reaction Ru(chd)* → Ru* + chd* on Al-terminated RuAl(100) precovered with 9.3 Al per nm², 1.07 nm² cell, chd: 1,3-cyclohexadiene
functional: rev-vdW-DF2
remark: this method missed its lab check on clean surfaces' barriers; only an estimate, as no saddle converged
activation energy (Ea) relative to the adsorbed reactant state: 2.03 eV
reverse activation barrier from the separately adsorbed products: 1.25 eV

clean (110) facet of W, reaction Ru(EtCp)2 → C14H17Ru* + H* (by C-H scission; Ru(EtCp)2 = bis(ethylcyclopentadienyl)ruthenium) at a full inhibitor layer of butanethiol (bound by BuSH → C4H9* + S* + ½ H2; 2.7 per nm²), less one molecule per cell,, 1.48 nm² cell
functional: r2SCAN+rVV10
q_Bader of the reacting W atom at the transition state: 0.50 e
q_Bader of the reacting C atom at the transition state: -0.40 e
q_Bader of the reacting H atom at the transition state: -0.20 e

RbBi2 (space group Fd-3m), r2SCAN structure
functional: HSE06
remark: without dispersion, so weakly bound layers or chains may lie too far apart
ρ₀λ product (constant mean free path approximation): 14.9 ×10⁻¹⁶ Ω m²

gaseous PdH2, name: palladium dihydride
functional: binary-encounter-Bethe (BEB) theory on Hartree-Fock orbitals with an ωB97M-V threshold
remark: not checked against measurements; Hartree-Fock's electronic state may differ from DFT's; a species has a lower, rearranged form
total electron impact ionisation cross-section at 10 eV: 0.0690 Å²
total electron impact ionisation cross-section at 12 eV: 0.324 Å²
total electron impact ionisation cross-section at 15 eV: 1.03 Å²
total electron impact ionisation cross-section at 20 eV: 2.42 Å²
total electron impact ionisation cross-section at 30 eV: 4.22 Å²
total electron impact ionisation cross-section at 50 eV: 5.60 Å²

reaction Ru(PhEt)(chd)* + O* → Ru(cyclo[CH2CHCHCHCHCH])(PhEt)* + OH* on Ru(0001) precovered with 7.5 O per nm², 1.59 nm² cell, PhEt: ethylbenzene, chd: 1,3-cyclohexadiene
functional: RPBE//rev-vdW-DF2
activation barrier from reactants adsorbed at infinite separation: 0.51 eV

α-arsenic triselenide, Zn in an interstitial position, with the pure elements as reservoirs
functional: rev-vdW-DF2 with HSE06 band edges
remark: a lower state may be missing; not checked against measurements
defect formation energy E^f for a mid-gap Fermi level: 0.13 eV
equilibrium charge state for a mid-gap Fermi level: 2 e

zinc-blende Si₀.₅Ge₀.₅, Mn substituting for Si, an ordered alloy, net spin 2 μB at charge +1 and 3 μB at charge 0
functional: HSE06
remark: may be a broken-symmetry spin state; the carrier changes its orbital on the way; from an extrapolated curve; such barriers missed their lab check, and real ones can be far lower
classical activation energy for electron capture at charge +1, from the CC diagram: 2.37 eV

gas-phase dissociative ionization e⁻ + Ta(OMe)5 → Ta(OMe)4⁺ + OCH3 + 2 e⁻
functional: PBE0-D3(BJ)//ωB97X-D3(BJ)
remark: not checked against measurements
thermodynamic energy threshold E_thr at 0 K: 8.71 eV